Computed values

PbCO3 (R3m, no. 160)
functional: hybrid DFT (HSE06)
calculated minimum direct energy gap: 4.89 eV
measured: PbCO3 (Pnma): band gap 4.4 eV

lithium zinc gallium oxide (Li2ZnGa2O5) (Cm, no. 8)
functional: hybrid DFT (HSE06)
calculated minimum direct energy gap: 2.89 eV
density: 4.50 g cm⁻³
E_hull (compound itself excluded from the hull): 43 meV per atom